Computed values

Crystal	Case	Method	Remark	Result
In-Ga-Zn oxide (amorphous, 2:1:3 metal atomic ratio)	Zn atom (bonded to 4 O at 1.93 to 2.16 Å), defect-free, quenched sample 4	r2SCAN with semicore states	such values missed their lab check; a learned potential made the glass	zinc-67 quadrupolar coupling C_Q 22.7 MHz
In-Ga-Zn oxide (amorphous, 4:2:3 metal atomic ratio)	Zn atom (bonded to 4 O; 3.70 Å from the defect) at an O vacancy holding one H (charge -1; as H on metal; the missing O was bonded to 1 In, 1 Ga and 2 Zn; nearest metals Zn at 1.6 Å, Ga at 1.7 Å, Zn at 2.0 Å, In at 2.6 Å and Zn at 3.2 Å)	HSE06 on r2SCAN geometries	such values missed their lab check; a learned potential made the glass; it may ionize in a larger cell; metals trap two of the electrons, and in HSE06 such forms are almost never as stable as charge +1	zinc-67 quadrupolar coupling C_Q 24.0 MHz
In-Ga-Zn oxide (amorphous, 3:2:1 metal atomic ratio)	Zn atom (bonded to 4 O and 1 H; to 4 O without the defect; 2.00 Å from the defect) at interstitial H (charge -1; as H on metal; nearest metals In at 1.8 Å, Ga at 2.0 Å, Zn at 2.0 Å, Ga at 2.8 Å and Ga at 3.1 Å)	LAK on r2SCAN geometries	such values missed their lab check; a learned potential made the glass; usually not the lowest form at this charge	zinc-67 quadrupolar coupling C_Q -13.3 MHz
a-In-Zn-O (cation ratio In:Zn = 1:3)	Zn atom (bonded to 4 O at 1.97 to 2.00 Å), defect-free, quenched sample 6	LAK on r2SCAN geometries	such values missed their lab check; a learned potential made the glass	zinc-67 quadrupolar coupling C_Q 14.9 MHz
amorphous In-Ga-Zn oxide (In:Ga:Zn = 1:1:4)	Zn atom (with a share of the trapped electrons; neighbours O at 1.95, 2.00 and 2.09 Å; nearest metal Zn at 2.59 Å; 4.69 Å from the defect) at interstitial H (charge -1; as a hydroxyl; nearest metals Zn at 2.3 Å, Zn at 2.5 Å, Zn at 2.5 Å, Zn at 2.6 Å and Ga at 2.9 Å)	LAK on r2SCAN geometries	such values missed their lab check; a learned potential made the glass; it may ionize in a larger cell; metals trap two of the electrons, and in HSE06 such forms are almost never as stable as charge +1; includes a lasting rearrangement of the glass	zinc-67 quadrupolar coupling C_Q 20.7 MHz; quadrupole asymmetry parameter η 0.74
In-Ga-Zn oxide (amorphous, 3:1:1 metal atomic ratio)	Zn atom (bonded to 4 O; 2.89 Å from the defect) at an O vacancy (charge 0; the missing O was bonded to 3 In and 1 Zn; nearest metals In at 2.0 Å, In at 2.1 Å, Zn at 2.5 Å, In at 2.7 Å and Zn at 2.9 Å)	LAK on r2SCAN geometries	such values missed their lab check; a learned potential made the glass; it may ionize in a larger cell; the sign means little, as η is near 1	zinc-67 quadrupolar coupling C_Q 21.2 MHz
a-In-Zn-O (cation ratio In:Zn = 1:2)	Zn atom (bonded to 4 O; 2.36 Å from the defect) at an O vacancy holding one H (charge -1; as H on metal; the missing O was bonded to 2 In and 2 Zn; nearest metals Zn at 1.9 Å, In at 2.1 Å, Zn at 2.4 Å, In at 2.5 Å and Zn at 2.9 Å)	LAK on r2SCAN geometries	such values missed their lab check; a learned potential made the glass; it may ionize in a larger cell; metals trap two of the electrons, and in HSE06 such forms are almost never as stable as charge +1; includes a lasting rearrangement of the glass	zinc-67 quadrupolar coupling C_Q 40.6 MHz
a-Ga-Zn-O (cation ratio Ga:Zn = 1:1)	Zn atom (bonded to 4 O; 3.64 Å from the defect) at interstitial H (charge -1; as H on metal; nearest metals Ga at 1.5 Å, Zn at 2.1 Å, Ga at 2.7 Å, Zn at 2.9 Å and Ga at 3.1 Å)	DFT-r2SCAN	such values missed their lab check; a learned potential made the glass; usually not the lowest form at this charge	zinc-67 quadrupolar coupling C_Q -20.1 MHz; quadrupole asymmetry parameter η 0.16
a-In-Zn-O (cation ratio In:Zn = 1:1)	Zn atom (bonded to 4 O; 3.65 Å from the defect) at an O vacancy holding one H (charge -1; as H on metal; the missing O was bonded to 1 In and 2 Zn; nearest metals Zn at 1.7 Å, Zn at 1.9 Å, In at 2.1 Å, Zn at 3.3 Å and Zn at 3.5 Å)	DFT-r2SCAN	such values missed their lab check; a learned potential made the glass; it may ionize in a larger cell; metals trap two of the electrons, and in HSE06 such forms are almost never as stable as charge +1	zinc-67 quadrupolar coupling C_Q 27.3 MHz; quadrupole asymmetry parameter η 0.38
In-Ga-Zn oxide (amorphous, 1:3:2 metal atomic ratio)	Zn atom (bonded to 5 O; 3.46 Å from the defect) at an O vacancy (charge 0; the missing O was bonded to 2 Ga and 1 Zn; nearest metals Ga at 1.5 Å, Ga at 1.5 Å, Zn at 2.0 Å, Ga at 2.9 Å and Zn at 3.5 Å)	HSE06 on r2SCAN geometries	such values missed their lab check; a learned potential made the glass; the sign means little, as η is near 1	zinc-67 quadrupolar coupling C_Q -17.6 MHz
a-In-Zn-O (cation ratio In:Zn = 5:1)	Zn atom (bonded to 4 O; 3.57 Å from the defect) at an O vacancy holding two H (charge +2; as one H on metal and a hydroxyl; the missing O was bonded to 3 In; nearest metals In at 1.9 Å, In at 2.2 Å, In at 2.7 Å, In at 3.1 Å and In at 3.3 Å)	LAK on r2SCAN geometries	such values missed their lab check; a learned potential made the glass	zinc-67 quadrupolar coupling C_Q 21.5 MHz
amorphous In-Zn oxide (In:Zn = 2:1)	Zn atom (bonded to 4 O; 3.75 Å from the defect) at two interstitial H from a split H2 (charge 0; as one H on metal and a hydroxyl; the metals nearest to either H are Zn at 1.7 Å, In at 2.1 Å, In at 2.6 Å, In at 2.8 Å and In at 2.9 Å)	DFT-r2SCAN	such values missed their lab check; a learned potential made the glass	zinc-67 quadrupolar coupling C_Q 20.6 MHz; quadrupole asymmetry parameter η 0.85